ordered Ta0.625Nb0.375W (Cmm2), Hf substituting for Ta (site 5 of 5), 20% Hf
functional: HSE06 hybrid DFT
density of states within about 0.4 eV of the Fermi level: 0.701 states/eV per atom

Sc3Zn9Al2 intermetallic (C2/m), Nb substituting for Sc (12-fold site), 1 in 6
functional: DFT (PBEsol)
substitution energy: 1.56 eV

NaPSe3 (P-1), (100) surface, 17.6 Å film
functional: PBEsol+D3(BJ)
electron affinity: 4.16 eV

chromium bromide CrBr2 (P42/mnm), (001) slab, 3.7 Å film
functional: GW (G0W0 from r2SCAN)
calculated band gap: 2.92 eV

AgIn3Sb2Te2 (P-4m2)
functional: r2SCAN meta-GGA
energy of formation: -0.30 eV/atom

LaGa3Al (I4mm), (100) surface, 11.2 Å film
functional: HSEsol
calculated band gap: 0.00 eV

TaMoNiAl (F-43m)
functional: EAM (force field)
volume: 15.7 Å³/atom

PdNb2Se5S (Cm)
functional: rVV10
volume: 22.5 Å³/atom

CrAl4, (101) film, about 12 Å thick ({215} on the underlying tetragonal axes)
functional: HSEsol
calculated band gap: 0.00 eV

lanthanum aluminum germanide LaAlGe2 (Cmcm), (001) slab, 9.4 Å film
functional: DFT (PBEsol)
surface energy: 0.59 J/m2

ordered Sn0.25Si0.75 (Cm)
functional: HSE06 hybrid DFT
energy of mixing from Si and Sn in the Cmcm structure: 101.7 meV/atom

vanadium selenide VSe2 (Cmce), two-dimensional (2D) nanosheet, 2 layers
functional: rVV10
mean distance to the nearest neighbour: 2.525 Å
height between the outermost atoms: 9.676 Å
mean spacing of the layers: 6.457 Å

CuAsSe2 (Pna21)
functional: PET-OMAD-S (machine-learned potential)
remark: doubtful: it relaxed to a cell whose proportions differ from the given one's by over 8%
energy of formation: -0.06 eV/atom
experiment: CuAsSe2 (phase not stated): formation enthalpy = -73.8 kJ/mol (298 K, EMF)

Au5Ag2 intermetallic (C2/c), (001) slab, 11.2 Å film
functional: TM
work function: 4.71 eV

FeSi2 (P4/mmm)
functional: AM05
density of states within about 0.4 eV of the Fermi level: 0.407 states/eV per atom

barium calcium bromide BaCa2Br6 (P-31m), (11-20) slab, 3.7 Å film
functional: vdW-DF2
electron affinity: 3.39 eV

Pt3NiO8 (R-3m), sheet, 1 layer
functional: vdW-DF2
electron affinity: 6.79 eV

NbPd14Au intermetallic (P4/mmm), neutral Pd vacancy (site 1 of 5), 32-atom cell
functional: HSE03
density of states within about 0.4 eV of the Fermi level: 0.786 states/eV per atom

FeIr6Ga5 intermetallic (C2/m), Pd substituting for Ir (next to 1 Fe and 7 Ga), 1 in 12
functional: DFT (PBEsol)
density of states within about 0.4 eV of the Fermi level: 0.492 states/eV per atom
spin polarisation near the Fermi level: -33.86 %
net spin moment of the cell: 7.643 μB
largest spin moment on one atom: 3.092 μB

hafnium tin sulfide HfSnS4 (Pmc21), two-dimensional (2D) nanosheet, 3 layers
functional: TASK
electron affinity: 5.92 eV

MgLa2Zn3In4 (P-4m2), neutral In-on-Zn antisite (4-fold site), 30-atom cell, from the pure elements
functional: HSE06 hybrid DFT
remark: doubtful: it includes the strain energy of another functional's geometry
defect formation energy: -0.22 eV

calcium iridium germanide Ca3Ir2Ge4 (C2/m), Co substituting for Ir, 1 in 8
functional: HSE12
density of states within about 0.4 eV of the Fermi level: 0.314 states/eV per atom

Mo4GaGeC2 (P-6m2), Sb substituting for Ge, 1 in 4
functional: HSEsol
density of states within about 0.4 eV of the Fermi level: 0.453 states/eV per atom

FePt2Cu (Pmmm), Ni substituting for Fe, 1 in 8
functional: r2SCAN meta-GGA
remark: doubtful
substitution energy: 0.51 eV

calcium platinum boride CaPt6B2 (P6/mmm), (10-11) slab, 3.6 Å film
functional: HSE06 hybrid DFT
work function: 4.71 eV

(110) Hf2NbCN2 surface (I4mm), 9.0 Å film
functional: r2SCAN meta-GGA
mean distance to the nearest neighbour: 2.186 Å
distance between the film's outermost nuclei: 7.063 Å
shortest distance between two atoms: 2.118 Å

Hf2IrSi2 (P4/mbm)
functional: PET-MAD-S 1.6 (machine-learned potential)
elastic constant C44: 103.7 GPa
Poisson's ratio (Hill average): 0.247
longitudinal speed of sound in a polycrystal: 4.806 km/s
transverse speed of sound in a polycrystal: 2.784 km/s
elastic Debye temperature: 364.1 K

aluminum bromide AlBr4 (P-1), neutral Li at an interstitial site, 30-atom cell
functional: HSE06+D3(BJ)
calculated gap between filled and empty levels: 1.990 eV
net spin moment of the cell: 1 μB
largest spin moment on one atom: 0.372 μB

La2PdPtPAsO2 (Pmm2)
functional: DFT (PBEsol)
volume: 17.7 Å³/atom

(010) Cs2NH5 surface (Cm), 8.8 Å film
functional: sX-LDA
ionization energy: 3.67 eV

Sc5InAl2 intermetallic (I4/mcm), neutral In on the Sc site (12-fold site), 32-atom cell
functional: r2SCAN+SOC
density of states within about 0.4 eV of the Fermi level: 0.907 states/eV per atom

RuCuZn2 intermetallic (C2/m), neutral Ru vacancy, 36-atom cell, from the pure elements
functional: r2SCAN+rVV10
remark: doubtful: it includes the strain energy of another functional's geometry
defect formation energy: 1.17 eV